crystal  symmetry  case  method  result
pristine copper (111) substrate  -  surface Cu atom (bonded to 9 Cu, and to As of the adsorbate; 0.1 Å above the adsorbate-free surface's top heavy atom) beside intact adsorbed AsH2(tBu), surface coverage 1.14 nm⁻²  r2SCAN on r2SCAN+rVV10 geometries  Bader charge of Cu (ground state) 0.00 e; Bader charge of Cu (with the core hole, counting its charge) 0.51 e
IrSi  #62  Cu_Ir  r²SCAN  Bader charge of Cu 0.10 e; magnetic moment of Cu 0 μB; relaxation volume -1.0 Å³; shortest Cu-Si distance 2.43 Å; shortest Cu-Ir distance 2.70 Å
ZrSi₂  #63  vacancy-mediated migration of copper, Si-site substitution with a V_Si partner, c < a < b setting  r²SCAN  Bader charge of Cu (in the lowest state) -0.83 e; magnetic moment of Cu (in the lowest state) 0 μB; relaxation volume (in the lowest state) -4.7 Å³; shortest Cu-Si distance (in the lowest state) 2.28 Å; shortest Cu-Zr distance (in the lowest state) 2.74 Å